According to r²SCAN + transition-state theory, interstitial H in amorphous Ga-Zn oxide (Ga:Zn = 1:2) (156-atom sample no. 1) (remark: a learned potential made the glass; the activation energy is too high, to judge by measurements) has a log10 of the defect diffusion coefficient in cm²/s for charge state +1 at 100 °C of -17.0, a log10 of the defect diffusion coefficient in cm²/s for charge state +1 at 200 °C of -13.7, a log10 of the defect diffusion coefficient in cm²/s for charge state +1 at 300 °C of -11.6 and a log10 of the defect diffusion coefficient in cm²/s for charge state +1 at 400 °C of -10.1.

According to PBEsol on HSE06 geometries, an O vacancy (charge 0; 0.7 Å into the amorphous In3GaZn2O8 from the interface; nearest its centre are In at 1.6 Å, In at 2.2 Å and In at 2.4 Å) in a stack of bilayer of a-HfO2 on top of a-In3GaZn2O8 (remark: atoms' shifts narrowly missed their lab check; one small model of the interface) has a defect-induced initial-state O 1s CLS of a single atom at 3.5 Å from the centre of the defect of -0.14 eV, a defect-induced initial-state O 1s CLS of a single atom at 3.6 Å from the centre of the defect of -0.42 eV, a defect-induced initial-state Zn 2p CLS of a single atom at 3.6 Å from the centre of the defect of 0.08 eV and a defect-induced initial-state Hf 4f CLS of a single atom at 3.6 Å from the centre of the defect of 0.01 eV.